Relaxed structures from a DFT study of Sr on Mg's site in MgZn7Se8 (F-43m)

They can include metastable forms and reference structures, such as a clean host or a free molecule. Learned potentials proposed many of the starting structures, and made any amorphous part.

A periodic cell (Mg3Se32SrZn28), relaxed in r2SCAN with forces of up to 0.18 eV/Å left:
64
Lattice="0 11.4043 0 -11.4043 0 0 0 0 11.4043" pbc="T T T"
Zn -8.501 2.902 0.005
Zn -2.91 2.901 0.001
Zn -0.001 5.698 0
Zn -8.503 8.494 0.003
Zn -2.897 8.508 -0.001
Zn -5.702 11.4 0
Se -4.279 1.43 1.428
Se -1.427 4.276 1.425
Se -9.973 7.122 1.429
Se -7.125 9.975 1.426
Se -7.122 4.278 1.468
Se -4.265 7.135 1.472
Se -1.629 9.774 1.63
Se -9.751 1.655 1.661
Zn -5.697 2.862 2.859
Zn -0.005 2.902 2.91
Zn -8.542 5.698 2.857
Zn -2.857 5.695 2.856
Zn -11.403 8.508 2.897
Zn -5.706 8.541 2.856
Zn -8.502 11.399 2.906
Zn -2.897 11.401 2.898
Se -1.429 1.43 4.279
Se -7.128 1.477 4.271
Se -9.925 4.273 4.275
Se -4.274 4.281 4.274
Se -7.119 7.122 4.273
Se -1.473 7.135 4.265
Se -4.269 9.928 4.267
Se -9.968 9.974 4.28
Mg -5.695 0.002 5.694
Zn -8.546 2.853 5.711
Zn -2.861 2.86 5.699
Mg -11.4 5.71 5.695
Zn -5.697 5.699 5.696
Zn -8.536 8.539 5.696
Zn -2.857 8.541 5.704
Zn 0 11.4 5.701
Se -9.975 1.426 7.126
Se -4.273 1.476 7.129
Se -7.12 4.28 7.116
Se -1.469 4.277 7.121
Se -9.922 7.129 7.129
Se -4.273 7.122 7.118
Se -7.12 9.93 7.123
Se -1.425 9.973 7.124
Zn -5.719 2.85 8.543
Zn -0.003 2.903 8.499
Zn -8.543 5.684 8.543
Zn -2.861 5.696 8.541
Zn -5.694 8.537 8.538
Zn -0.002 8.493 8.504
Zn -8.499 11.394 8.498
Zn -2.906 11.397 8.501
Se -1.661 1.656 9.746
Se -9.75 9.744 9.75
Se -4.28 4.27 9.922
Se -7.129 7.129 9.923
Se -7.129 1.425 9.975
Se -9.973 4.275 9.974
Se -1.431 7.121 9.972
Se -4.28 9.973 9.969
Sr -11.379 0.026 11.378
Mg -5.694 5.709 11.4

A periodic cell (Mg3Se32SrZn28, charge +2), relaxed in r2SCAN with forces of up to 0.18 eV/Å left:
64
Lattice="0 11.4043 0 -11.4043 0 0 0 0 11.4043" pbc="T T T"
Zn -5.595 0.037 0.033
Zn -2.919 2.913 0.038
Zn -11.291 5.723 0.03
Mg -5.832 5.667 0.005
Zn -8.303 8.528 0.26
Zn -3.035 8.509 0.276
Se -9.817 0.768 0.762
Se -7.265 4.161 1.446
Se -1.421 4.341 1.406
Se -4.258 1.489 1.489
Se -4.356 7.033 1.548
Se -9.956 7.195 1.464
Se -1.573 9.881 1.648
Se -6.848 9.952 1.554
Zn -8.504 11.307 2.71
Zn -8.543 5.718 2.823
Zn -2.907 0.038 2.914
Zn -5.745 2.875 2.878
Zn -2.861 5.696 2.906
Zn -0.03 8.54 2.937
Zn -5.601 8.496 3.034
Zn -0.358 3.123 3.137
Se -7.27 1.453 4.16
Se -9.912 4.188 4.184
Se -9.961 10.013 4.25
Se -4.304 4.29 4.297
Se -7.149 7.114 4.316
Se -1.466 7.143 4.307
Se -4.227 9.978 4.349
Se -1.43 1.404 4.356
Mg -11.336 5.66 5.647
Zn -11.294 0.014 5.73
Mg -5.828 0.009 5.653
Zn -8.551 2.823 5.724
Zn -2.858 2.911 5.724
Zn -5.7 5.731 5.734
Zn -8.536 8.626 5.666
Zn -2.864 8.562 5.73
Se -4.357 1.542 7.033
Se -7.154 4.319 7.113
Se -1.457 4.324 7.145
Se -9.874 7.132 7.118
Se -9.961 1.46 7.193
Se -4.275 7.168 7.165
Se -7.188 9.96 7.22
Se -1.416 10.043 7.166
Zn -0.408 8.031 8.048
Zn -8.303 0.258 8.529
Zn -3.045 0.262 8.514
Zn -0.031 2.934 8.54
Zn -5.602 3.032 8.492
Zn -8.55 5.668 8.618
Zn -2.868 5.732 8.569
Zn -5.674 8.591 8.595
Se -6.848 1.56 9.945
Se -1.585 1.656 9.874
Se -9.968 4.256 10.007
Se -4.236 4.355 9.978
Se -7.197 7.225 9.951
Se -4.19 10.001 10
Se -1.421 7.164 10.059
Sr -0.783 10.318 10.306
Se -9.309 10.49 10.49
Zn -8.504 2.717 11.301

A periodic cell (Mg7Se64SrZn56), relaxed in r2SCAN:
128
Lattice="-11.4043 0 11.4043 0 11.4043 11.4043 -11.4043 11.4043 0" pbc="T T T"
Mg -5.702 5.701 0.025
Zn -5.707 2.854 2.853
Zn -0.001 2.914 2.912
Zn -8.554 5.702 2.852
Zn -2.854 5.708 2.853
Zn -11.41 8.505 2.903
Zn -5.701 8.554 2.851
Se -4.277 4.276 4.277
Se -7.13 7.128 4.277
Se -9.977 9.978 4.275
Se -12.834 12.833 4.276
Mg -5.697 0.024 5.698
Zn -8.555 2.851 5.702
Zn -2.854 2.855 5.707
Mg -11.38 5.705 5.697
Zn -5.704 5.703 5.704
Mg -0.025 5.702 5.703
Zn -8.554 8.555 5.705
Zn -2.852 8.554 5.7
Zn -11.406 11.407 5.703
Mg -5.702 11.378 5.701
Se -7.131 4.274 7.13
Se -4.277 7.128 7.13
Se -12.832 9.977 7.127
Se -9.977 12.832 7.126
Se -9.942 7.165 7.165
Se -7.166 9.941 7.166
Se -15.645 12.868 7.166
Se -12.868 15.644 7.167
Zn -5.704 2.851 8.555
Zn -8.555 5.705 8.555
Zn -2.852 5.702 8.553
Zn -11.409 8.555 8.554
Zn -5.706 8.555 8.553
Zn -14.256 11.404 8.555
Zn -8.555 11.408 8.554
Zn -11.403 14.257 8.554
Se -7.165 7.165 9.942
Se -9.945 9.944 9.944
Se -12.862 12.863 9.946
Se -15.643 15.642 9.941
Se -9.979 4.272 9.978
Se -12.833 7.124 9.978
Se -15.683 9.976 9.978
Se -4.275 9.977 9.977
Se -18.539 12.83 9.98
Se -7.127 12.831 9.977
Se -9.977 15.684 9.977
Se -12.831 18.535 9.977
Sr -11.386 0.016 11.387
Zn -11.407 5.703 11.405
Mg -5.697 5.706 11.38
Zn -19.899 8.496 11.401
Zn -2.904 8.505 11.41
Zn -14.256 8.556 11.403
Zn -8.555 8.555 11.407
Zn -17.108 11.405 11.404
Mg -11.404 11.402 11.405
Zn -5.704 11.407 11.405
Zn -19.902 14.317 11.414
Zn -14.255 14.255 11.407
Zn -8.555 14.257 11.402
Zn -11.405 17.108 11.405
Se -12.835 4.275 12.833
Se -9.978 7.125 12.832
Se -18.536 9.977 12.833
Se -7.127 9.977 12.832
Se -15.684 12.83 12.832
Se -4.276 12.833 12.833
Se -12.832 15.682 12.832
Se -9.977 18.535 12.832
Se -15.645 7.166 12.866
Se -12.865 9.944 12.864
Se -9.946 12.863 12.862
Se -7.167 15.643 12.868
Se -18.522 15.692 12.875
Se -15.683 18.531 12.873
Se -13.036 21.181 13.035
Se -21.165 13.055 13.055
Zn -8.548 5.71 14.259
Zn -11.403 8.556 14.255
Zn -5.707 8.551 14.259
Zn -19.901 11.412 14.314
Zn -14.255 11.408 14.254
Zn -8.555 11.404 14.255
Zn -2.904 11.402 14.307
Zn -17.102 14.263 14.26
Zn -11.408 14.255 14.255
Zn -14.259 17.105 14.259
Se -12.867 7.165 15.645
Se -15.643 9.941 15.643
Se -7.165 12.867 15.645
Se -9.941 15.642 15.643
Se -9.977 9.976 15.683
Se -12.832 12.83 15.684
Se -18.522 12.875 15.689
Se -21.337 15.691 15.688
Se -15.68 15.682 15.68
Se -18.53 18.532 15.681
Se -12.872 18.531 15.683
Se -15.682 21.339 15.682
Zn -11.405 11.405 17.107
Zn -19.953 14.262 17.11
Zn -14.261 14.262 17.101
Zn -17.106 17.108 17.106
Zn -19.952 19.955 17.101
Zn -14.259 19.955 17.11
Se -12.833 9.976 18.535
Se -9.979 12.83 18.538
Se -15.69 12.875 18.521
Se -18.532 15.681 18.531
Se -12.876 15.691 18.522
Se -21.339 18.525 18.523
Se -15.681 18.531 18.53
Se -18.522 21.339 18.522
Zn -11.402 8.496 19.899
Zn -14.315 11.41 19.9
Zn -11.414 14.316 19.9
Zn -19.9 22.802 19.899
Zn -17.113 14.26 19.951
Zn -19.953 17.105 19.953
Zn -14.261 17.113 19.952
Zn -17.102 19.954 19.952
Se -13.055 13.053 21.163
Se -21.161 21.16 21.161
Se -15.689 15.689 21.336
Se -18.522 18.525 21.34
Zn -14.317 14.317 22.806

A periodic cell (Mg7Se64SrZn56, charge +2), relaxed in r2SCAN:
128
Lattice="-11.4043 0 11.4043 0 11.4043 11.4043 -11.4043 11.4043 0" pbc="T T T"
Mg -5.736 5.743 0.009
Zn -8.315 8.513 0.241
Zn -5.725 2.879 2.872
Zn -8.534 5.709 2.876
Zn -11.432 8.522 2.926
Zn -5.532 8.481 2.961
Zn -0.366 3.088 3.069
Se -9.956 9.974 4.244
Se -4.251 4.283 4.274
Se -7.095 7.136 4.289
Se -12.852 12.766 4.285
Mg -5.802 11.38 5.606
Mg -5.736 0.011 5.743
Zn -8.533 2.887 5.691
Zn -2.838 2.863 5.702
Mg -11.396 5.708 5.707
Zn -5.683 5.713 5.698
Zn -8.541 8.557 5.702
Zn -11.359 11.371 5.711
Zn -8.566 14.192 5.691
Se -7.091 4.296 7.124
Se -4.248 7.148 7.136
Se -12.819 9.964 7.105
Se -9.984 12.819 7.135
Se -15.592 12.856 7.137
Se -9.934 7.166 7.153
Se -7.159 9.947 7.169
Se -12.83 15.666 7.154
Zn -0.432 8.048 8.031
Zn -8.321 0.254 8.498
Zn -11.433 2.93 8.519
Zn -5.531 2.969 8.478
Zn -8.536 5.719 8.54
Zn -2.84 5.712 8.536
Zn -11.396 8.553 8.536
Zn -14.21 11.406 8.54
Zn -5.777 14.295 8.547
Zn -17.094 8.565 8.555
Zn -5.695 8.564 8.553
Zn -8.557 11.397 8.561
Zn -11.41 14.243 8.554
Zn -8.565 17.059 8.605
Se -7.154 7.174 9.942
Se -9.95 9.945 9.935
Se -15.627 9.957 9.946
Se -18.258 12.941 9.927
Se -12.845 12.858 9.947
Se -9.954 4.256 9.963
Se -12.818 7.116 9.953
Se -4.255 10.006 10.001
Se -7.147 12.831 9.978
Se -15.561 15.7 9.972
Se -9.987 15.659 9.995
Se -12.84 18.571 10.045
Sr -0.814 10.309 10.311
Se -20.735 10.483 10.473
Zn -19.922 14.121 11.261
Mg -5.799 5.609 11.377
Zn -11.36 5.724 11.356
Zn -14.213 8.55 11.391
Zn -8.553 8.572 11.382
Zn -16.971 11.408 11.394
Mg -11.387 11.401 11.402
Zn -5.742 11.427 11.423
Zn -8.546 14.245 11.427
Zn -14.194 14.266 11.413
Zn -2.971 14.297 11.388
Zn -11.329 17.108 11.437
Zn -14.488 19.917 11.654
Se -21.232 12.154 12.144
Se -12.859 4.3 12.753
Se -15.596 7.146 12.844
Se -9.985 7.144 12.807
Se -7.148 9.981 12.828
Se -4.319 12.85 12.841
Se -15.617 12.857 12.847
Se -18.667 15.538 12.825
Se -12.798 15.714 12.838
Se -18.252 9.935 12.934
Se -12.852 9.949 12.856
Se -9.951 12.869 12.863
Se -7.171 15.664 12.867
Se -15.804 18.431 12.937
Se -9.956 18.572 12.863
Se -12.995 21.265 13.035
Zn -19.918 11.271 14.107
Zn -8.57 5.704 14.179
Zn -11.412 8.558 14.236
Zn -8.546 11.433 14.238
Zn -17.13 14.234 14.228
Zn -14.248 5.717 14.254
Zn -5.779 8.551 14.286
Zn -14.198 11.425 14.257
Zn -2.975 11.4 14.29
Zn -11.382 14.276 14.256
Zn -14.256 17.08 14.282
Se -18.665 12.829 15.532
Se -21.336 15.558 15.55
Se -12.831 7.157 15.661
Se -15.569 9.981 15.688
Se -9.99 9.998 15.654
Se -12.802 12.853 15.698
Se -7.168 12.869 15.657
Se -15.731 15.67 15.659
Se -9.936 15.664 15.651
Se -18.599 18.502 15.682
Se -12.897 18.531 15.683
Se -15.732 21.326 15.691
Mg -22.756 17.031 17.028
Zn -14.251 8.548 17.098
Zn -8.568 8.608 17.051
Zn -11.335 11.455 17.088
Zn -14.263 14.292 17.068
Zn -17.128 17.106 17.097
Zn -14.28 19.957 17.107
Se -15.807 12.944 18.425
Se -18.597 15.688 18.498
Se -12.902 15.684 18.528
Se -21.312 18.512 18.512
Se -15.715 18.531 18.525
Se -12.846 10.057 18.557
Se -9.96 12.873 18.558
Se -18.615 21.342 18.601
Zn -14.484 11.658 19.902
Zn -14.279 17.117 19.95
Se -12.995 13.033 21.259
Se -15.73 15.697 21.32
Se -18.609 18.605 21.34

A periodic cell (Mg3Se32SrZn28, charge +2), relaxed in HSE06 with forces of up to 0.13 eV/Å left:
64
Lattice="0 11.4043 0 -11.4043 0 0 0 0 11.4043" pbc="T T T"
Zn -5.592 0.036 0.033
Zn -2.914 2.911 0.033
Zn -11.287 5.724 0.025
Mg -5.839 5.664 -0.001
Zn -8.309 8.534 0.257
Zn -3.04 8.506 0.277
Se -9.831 0.764 0.757
Se -7.262 4.166 1.448
Se -1.421 4.344 1.399
Se -4.256 1.489 1.488
Se -4.362 7.016 1.547
Se -9.956 7.194 1.466
Se -1.564 9.886 1.635
Se -6.85 9.953 1.554
Zn -8.505 11.312 2.712
Zn -8.544 5.718 2.828
Zn -2.906 0.032 2.91
Zn -5.745 2.873 2.876
Zn -2.851 5.696 2.913
Zn -0.031 8.54 2.933
Zn -5.599 8.494 3.035
Zn -0.346 3.112 3.123
Se -7.268 1.451 4.163
Se -9.91 4.187 4.185
Se -9.958 10.011 4.243
Se -4.303 4.288 4.291
Se -7.154 7.118 4.32
Se -1.459 7.142 4.32
Se -1.426 1.395 4.354
Se -4.228 9.979 4.361
Mg -11.33 5.657 5.645
Zn -11.288 0.012 5.73
Mg -5.835 0.005 5.653
Zn -8.549 2.826 5.723
Zn -2.849 2.915 5.712
Zn -5.702 5.726 5.729
Zn -8.542 8.627 5.672
Zn -2.861 8.561 5.741
Se -4.363 1.545 7.017
Se -7.157 4.321 7.116
Se -1.453 4.332 7.139
Se -9.878 7.125 7.116
Se -9.962 1.465 7.194
Se -4.28 7.162 7.161
Se -7.186 9.96 7.22
Se -1.417 10.056 7.176
Zn -0.409 8.037 8.05
Zn -8.307 0.256 8.531
Zn -3.052 0.267 8.51
Zn -0.035 2.932 8.541
Zn -5.604 3.034 8.492
Zn -8.55 5.672 8.622
Zn -2.863 5.738 8.567
Zn -5.671 8.589 8.591
Se -6.852 1.556 9.949
Se -1.576 1.641 9.88
Se -9.963 4.247 10.007
Se -4.236 4.362 9.979
Se -7.194 7.227 9.952
Se -4.185 9.999 9.998
Se -1.421 7.173 10.065
Sr -0.795 10.315 10.307
Se -9.326 10.515 10.511
Zn -8.501 2.718 11.309

A periodic cell (Mg3Se32SrZn28), relaxed in HSE06:
64
Lattice="0 11.4043 0 -11.4043 0 0 0 0 11.4043" pbc="T T T"
Zn -8.495 2.907 0.003
Zn -2.913 2.903 0.001
Zn -0.001 5.699 0
Zn -8.498 8.489 0.001
Zn -2.897 8.502 -0.001
Zn -5.704 11.399 -0.001
Se -4.277 1.426 1.425
Se -1.426 4.273 1.424
Se -9.974 7.124 1.425
Se -7.129 9.975 1.425
Se -7.116 4.285 1.467
Se -4.271 7.13 1.471
Se -9.76 1.642 1.647
Se -1.616 9.784 1.616
Zn -5.698 2.855 2.853
Zn -0.004 2.904 2.912
Zn -8.547 5.702 2.854
Zn -2.854 5.696 2.853
Zn -11.403 8.503 2.898
Zn -5.706 8.546 2.854
Zn -8.497 11.399 2.911
Zn -2.899 11.401 2.898
Se -1.427 1.426 4.277
Se -7.122 1.473 4.278
Se -9.929 4.279 4.279
Se -4.273 4.277 4.273
Se -7.124 7.127 4.273
Se -1.471 7.13 4.27
Se -4.271 9.928 4.271
Se -9.974 9.974 4.276
Mg -5.693 -0.001 5.691
Zn -8.551 2.851 5.708
Zn -2.855 2.855 5.699
Mg -11.401 5.71 5.693
Zn -5.701 5.699 5.7
Zn -8.545 8.545 5.698
Zn -2.854 8.546 5.705
Zn 0 11.399 5.703
Se -9.975 1.425 7.128
Se -4.28 1.473 7.121
Se -7.125 4.275 7.124
Se -1.467 4.286 7.115
Se -9.927 7.121 7.122
Se -4.274 7.126 7.123
Se -7.116 9.932 7.116
Se -1.426 9.974 7.127
Zn -5.712 2.85 8.549
Zn -0.003 2.907 8.493
Zn -8.549 5.69 8.549
Zn -2.855 5.701 8.546
Zn -5.697 8.545 8.545
Zn -0.002 8.488 8.497
Zn -8.495 11.394 8.494
Zn -2.911 11.398 8.496
Se -1.648 1.642 9.758
Se -9.763 9.755 9.762
Se -4.281 4.279 9.927
Se -7.122 7.122 9.927
Se -7.13 1.425 9.975
Se -9.975 4.273 9.975
Se -1.427 7.123 9.973
Se -4.276 9.974 9.974
Sr -11.379 0.025 11.379
Mg -5.693 5.709 11.4

A periodic cell (Mg3Se32SrZn28, charge +2), relaxed in DD-RSH-CAM with forces of up to 0.15 eV/Å left:
64
Lattice="0 11.4043 0 -11.4043 0 0 0 0 11.4043" pbc="T T T"
Zn -5.586 0.032 0.03
Zn -2.913 2.912 0.034
Zn -11.287 5.73 0.02
Zn -8.309 8.534 0.261
Zn -3.049 8.492 0.281
Se -9.87 0.749 0.742
Se -7.261 4.171 1.441
Se -1.415 4.345 1.392
Se -4.257 1.492 1.491
Se -4.379 6.993 1.543
Se -9.96 7.197 1.467
Se -1.565 9.887 1.628
Se -6.847 9.959 1.558
Zn -8.516 11.318 2.708
Zn -8.544 5.719 2.828
Zn -2.906 0.033 2.91
Zn -5.747 2.875 2.878
Zn -2.843 5.696 2.914
Zn -0.033 8.54 2.934
Zn -5.596 8.491 3.042
Zn -0.325 3.089 3.099
Se -7.268 1.444 4.168
Se -9.909 4.186 4.186
Se -9.958 10.012 4.241
Se -4.299 4.287 4.29
Se -7.158 7.117 4.323
Se -1.449 7.137 4.338
Se -1.42 1.387 4.354
Se -4.232 9.991 4.372
Mg -5.843 0.003 5.648
Mg -11.318 5.651 5.638
Zn -11.287 0.009 5.735
Zn -8.548 2.826 5.724
Zn -2.841 2.916 5.708
Zn -5.698 5.725 5.729
Zn -8.541 8.63 5.675
Zn -2.856 8.574 5.75
Se -4.38 1.543 6.994
Se -7.161 4.323 7.116
Se -1.443 4.35 7.133
Se -9.875 7.11 7.103
Se -9.966 1.466 7.199
Se -4.275 7.162 7.163
Se -7.176 9.965 7.216
Se -1.414 10.068 7.197
Zn -0.409 8.027 8.039
Zn -8.306 0.259 8.53
Zn -3.061 0.272 8.495
Zn -0.038 2.933 8.541
Zn -5.6 3.04 8.49
Zn -8.548 5.675 8.625
Zn -2.857 5.746 8.579
Zn -5.664 8.593 8.593
Se -1.578 1.633 9.88
Se -6.848 1.559 9.955
Se -9.963 4.243 10.009
Se -4.24 4.372 9.991
Se -7.186 7.224 9.957
Se -4.166 9.997 9.998
Se -1.417 7.193 10.076
Sr -0.802 10.313 10.306
Se -9.341 10.521 10.517
Zn -8.512 2.713 11.316
Mg -5.848 5.66 11.4

A periodic cell (Mg3Se32SrZn28), relaxed in DD-RSH-CAM:
64
Lattice="0 11.4043 0 -11.4043 0 0 0 0 11.4043" pbc="T T T"
Zn -8.492 2.91 0.004
Zn -2.916 2.906 0.001
Zn -0.001 5.698 0
Zn -8.495 8.487 0.001
Zn -2.899 8.501 -0.001
Zn -5.704 11.4 -0.001
Se -4.277 1.425 1.425
Se -1.426 4.271 1.424
Se -9.975 7.124 1.425
Se -7.131 9.975 1.425
Se -7.109 4.293 1.461
Se -4.278 7.124 1.466
Se -9.763 1.638 1.644
Se -1.611 9.79 1.611
Zn -5.699 2.854 2.853
Zn -0.004 2.906 2.914
Zn -8.548 5.701 2.853
Zn -2.853 5.696 2.852
Zn -11.403 8.501 2.899
Zn -5.706 8.547 2.853
Zn -8.495 11.399 2.913
Zn -2.901 11.401 2.9
Se -1.427 1.425 4.277
Se -7.116 1.467 4.285
Se -9.935 4.286 4.286
Se -4.273 4.276 4.273
Se -7.124 7.127 4.273
Se -1.466 7.124 4.277
Se -4.278 9.934 4.277
Se -9.975 9.975 4.276
Mg -5.692 0 5.69
Zn -8.551 2.85 5.708
Zn -2.854 2.854 5.699
Mg -11.4 5.711 5.692
Zn -5.701 5.699 5.7
Zn -8.546 8.546 5.698
Zn -2.853 8.547 5.705
Zn 0 11.399 5.704
Se -9.976 1.424 7.13
Se -4.287 1.467 7.115
Se -7.126 4.274 7.125
Se -1.462 4.293 7.108
Se -9.933 7.114 7.116
Se -4.274 7.126 7.123
Se -7.108 9.938 7.108
Se -1.426 9.974 7.129
Zn -0.003 2.91 8.49
Zn -8.55 5.691 8.549
Zn -2.855 5.701 8.547
Zn -5.698 8.546 8.546
Zn -0.002 8.486 8.495
Zn -8.492 11.394 8.491
Zn -2.914 11.398 8.493
Zn -5.711 2.849 8.55
Se -1.645 1.639 9.761
Se -9.766 9.758 9.765
Se -4.288 4.285 9.933
Se -7.116 7.115 9.932
Se -7.132 1.424 9.976
Se -9.976 4.271 9.976
Se -1.427 7.123 9.974
Se -4.276 9.975 9.975
Sr -11.377 0.027 11.377
Mg -5.692 5.71 11.399
